Q: What does r2SCAN give for TaSc$_{3}$C$_{2}$ [R$\bar{3}$m]?
A: The net magnetic moment μ is 0.00 μB per atom.

Q: What does r2SCAN give for Mn$_{5}$Si$_{3}$C [P6$_{3}$/mcm]?
A: The net magnetic moment μ is 1.34 μB per atom.

Q: What does r2SCAN give for GeSb [R3m]?
A: The net magnetic moment μ is 0.00 μB per atom.

Q: What does r2SCAN give for In$_{5}$TlW$_{12}$Ta$_{18}$ [Pmmn]?
A: The net magnetic moment μ is 0.00 μB per atom.

Task: estimate the r2SCAN+rVV10 result for BiZnF7 [Pmma].
Answer: net magnetic moment μ 0.00 μB per atom

Q: What does r2SCAN give for PbHfO$_{3}$ (lead hafnate) [Pnma]?
A: The net magnetic moment μ is 0.00 μB per atom.

Task: estimate the r2SCAN result for YLaBaSiO$_{3}$N$_{2}$ [Fmmm].
Answer: net magnetic moment μ 0.00 μB per atom

Task: estimate the r2SCAN result for W$_{2}$Ta$_{2}$KN$_{5}$ [P$\bar{6}$m2].
Answer: net magnetic moment μ 0.00 μB per atom

Q: What does r2SCAN give for PtIr [R$\bar{3}$m]?
A: The net magnetic moment μ is 0.00 μB per atom.

Q: What does r2SCAN give for Zr2Sb2N [P-3m1]?
A: The net magnetic moment μ is 0.00 μB per atom.

Task: estimate the r2SCANh result for PbMg23N16 [P1, #1].
Answer: net magnetic moment μ 0.00 μB per atom

Task: estimate the r2SCAN result for Nb$_{2}$Ti$_{2}$Ba$_{3}$O$_{12}$ [R3m].
Answer: net magnetic moment μ 0.00 μB per atom